RPBE run on Sn at the coincidence interface of Ir(111) with Ta-terminated WC-type TaN(0001), one solute atom per 1.02 nm², matched at 16:13 surface cells, rotated by 13.9°, TaN strained by 2.7% and 2.7% (remark: not checked against measurements; an idealized interface, with no sites tried inside the TaN) finished: segregation energy at the most stable site, relative to a substitutional site in bulk Ir (negative = favorable segregation) = -0.42 eV